Computed values

formula  symmetry  functional  result
Ca₃SbP  Pnma, no. 62  r2SCAN+rVV10  average second-order on-site IFC of Ca atoms 72 N/m; average second-order on-site IFC of Sb atoms 66 N/m; average second-order on-site IFC of P atoms 119 N/m
Ag2PbGeS4  Ama2  DFT (r2SCAN)  average second-order on-site IFC of Ag atoms 50 N/m; average second-order on-site IFC of Pb atoms 43 N/m; average second-order on-site IFC of Ge atoms 251 N/m; average second-order on-site IFC of S atoms 120 N/m